DFT results

A (010) slab of strontium lanthanum platinum oxide Sr₂LaPtO₆ (space group P2₁/c) (O termination above O and Sr) was studied in r²SCAN, where its magnetic moment within the atomic spheres of the uppermost Pt atoms equals 0.32 μB.
F₁₂MnP₂ (space group P-1) was studied in r2SCAN+U+rVV10, where its layer exfoliation energy equals 14.1 meV/Å^2, its exfoliation energy equals 21 meV per atom, its monolayer ionization energy equals 9.59 eV and its monolayer electron affinity equals 3.50 eV.
Within r2SCAN with HSE06 band edges, ordered In₀.₂₅Al₀.₇₅N (space group Cm) is found to have a p-type Fermi-level pinning energy relative to the valence band maximum of 0.32 eV and an n-type doping limit below the CBM of -0.34 eV.
Within r2SCAN with HSE06 band edges, N on O's site in magnesite (MgCO3) (space group R-3c) (remark: further charges may be stable) is found to have a number of singly occupied orbitals in the 0 charge state of 1 and a number of singly occupied orbitals in the -1 charge state of 0.00.